DFT (r2SCAN) gives the Mg-vacancy pair (Mg_Zn–V_O) in zincite (ZnO) a trap level Et − Ev (2+/0) of 0.80 eV.
r2SCAN+rVV10 gives Li2Pt(OH)6 (P-3) an E_exfol of 48.7 meV/Å^2, an E_exf of 79 meV per atom, a depth of the monolayer valence band maximum below the vacuum level of 5.01 eV and an electron affinity (EA) of a single layer of 1.44 eV.
r2SCAN+rVV10 with HSE06 band edges predicts that Te on the S site in tetragonal Mg2Cd3TeS4 (I-4m2, tetragonal) (4f site at (0, 0.5, 0.64), at the chemical potential limit giving the lowest defect formation energy) has an energy of formation for net charge 0 with the electron chemical potential at the VBM of 0.49 eV.
hybrid DFT (HSE06) gives the (010) surface of Na2Cu5Si4O14 (P-1) (ending in Cu over CuO, from the bulk band edges) an electron affinity of 3.03 eV.